orthorhombic germanium monosulfide [Pnma] / LDA+SOC / conduction-band effective mass: 0.25 m_0
NiO [R-3m], +1.5% biaxial strain in the (0001) plane / PBE / maximum local spin moment: 1.350 μB / E_strained − E_unstrained: 3.106 meV atom⁻¹ / average in-plane stress (σxx + σyy)/2 (tensile > 0): 3.656 GPa [lab value: unstrained NiO (rhombohedral, R-3m): ordered moment 2 μB (for Ni, neutron diffraction)]
Sb2Te [P4/nmm] / PBE+D3(BJ) / DOS within ~0.2 eV of EF: 0.501 states/eV per atom
SiGe [Pmma], at 3 GPa / SCAN / lowest optical phonon frequency at Γ (imaginary shown as negative): 109.2 cm-1
monoclinic BaBiO3 [C2/m], +1.12% shear strain between [100] and [010] / r²SCAN / E_strained − E_unstrained: 0.236 meV atom⁻¹ / shearing stress: 0.345 GPa
MoNbN2 [P6_3/mmc], +3% equibiaxial strain in (0001) / PBE / unit-cell parameter a: 2.975 angstrom / cell parameter along the c axis: 11.40 angstrom / ρ_calc: 8.240 g cm⁻³ / nearest-neighbor distance averaged over all atoms: 2.208 angstrom / shortest N–neighbor distance in the first coordination shell: 2.184 angstrom / distance from nitrogen to the furthest atom in its first coordination sphere: 2.282 angstrom
HgSrPBr [Pmm2], -2% uniaxial strain parallel to [001] / PET-OMAD-S+D3(BJ) (machine-learned potential) / lowest optical phonon frequency at Γ (imaginary shown as negative): 52.72 cm-1
WSTe [P1] / PBE+D3(BJ) / V/N: 21.5 Å3/atom
Zn2CdMgO4 [Amm2], uniaxial strain ∥ [100]: +2%, transverse dimensions constant / PBE / nearest-neighbor distance averaged over all atoms: 2.030 angstrom / shortest Zn–neighbor distance in the first coordination shell: 2.004 angstrom / distance from zinc to the furthest atom in its first coordination sphere: 2.086 angstrom
TaSiC2 [P3m1] / PBEsol / V/N: 12.2 Å3/atom
AlScLa2O6 [P4/mcc] / PBEsol / conduction-band effective mass: 0.67 m_0
Sc2InN3 [I4/mmm], -2.25% uniaxial strain along [001] / PBE / unit-cell parameter a: 3.257 angstrom / cell parameter along the c axis: 13.52 angstrom / ρ_calc: 5.713 g cm⁻³ / nearest-neighbor distance averaged over all atoms: 2.213 angstrom / shortest Sc–neighbor distance in the first coordination shell: 2.177 angstrom / distance from scandium to the furthest atom in its first coordination sphere: 2.304 angstrom